Task: estimate the r2SCAN+rVV10 result for CoCp2 adsorbed on bare Ir(111) (coverage 0.98 per nm², intact) (remark: partly dissociated, with a bond stretched by over 18%).
Answer: largest Δr(Co–C) upon adsorption 2.249 Å and largest Δr(C–H) upon adsorption 0.020 Å